tetragonal SiS2 / r²SCAN+D3(BJ) / computed Eg (direct) 3.518 eV
Mg2Pb3S4Se [Imm2], +3% biaxial strain parallel to (001) / DFT (PBEsol) / V/N 24.1 Å³/atom